Simulation summary

When Ru at the Σ5 (001) twist grain boundary in fcc Ir (one solute atom per 0.74 nm²) is calculated with DFT-r2SCAN (remark: this method missed its lab check), the segregation energy from a substitutional site in bulk Ir (negative if bound) (most stable site) is -0.05 eV.
When Ti at the coincidence interface of Ir(111) with N-terminated WC-type TaN(0001) (one solute atom per 1.02 nm², matched at 16:13 surface cells, rotated by 13.9°, TaN strained by 2.7% and 2.7%) is calculated with DFT-PBEsol (remark: not checked against measurements; an idealized interface, with no sites tried inside the TaN), the segregation energy from a substitutional site in bulk Ir (negative if bound) (most stable site) is -1.42 eV.